Calculations on Zr substituting for Hf next to Ca substituting for Hf in monoclinic hafnium oxide (space group P21/c, monoclinic) with r2SCAN (remark: the host may rearrange around Ca_Hf–Zr_Hf(0); the host may rearrange around Ca_Hf(0)) yield a binding energy (positive if they attract) (Ca_Hf(0) + Zr_Hf(0) → Ca_Hf–Zr_Hf(0)) of 0.04 eV.